DFT results

r²SCAN-D4/SMD//B3LYP-D4 with 12 explicit outer waters gives the aqueous equilibrium [As(C3H2O4)(OH)4]⁻ ⇌ [AsO2(C3H2O4)(OH)]²⁻ + H2O + H⁺ (ligand, in any protonation state: malonate) (remark: the same calculation in ωB97M-V/SMD missed its lab check; the method's mean absolute error on like measurements is 2.6 log units) an acid dissociation exponent at 25 °C of 6.4.